NbO12Rb2U3 (No. 12) | r2SCAN+U | average partial charge on rubidium by Bader partitioning: 0.93 e | average partial charge on uranium by Bader partitioning: 3.01 e | average partial charge on niobium by Bader partitioning: 2.93 e | average partial charge on oxygen by Bader partitioning: -1.15 e
Hf5Sb3 (Pnma) | DFT (r2SCAN) | average partial charge on hafnium by Bader partitioning: 1.03 e | average partial charge on antimony by Bader partitioning: -1.71 e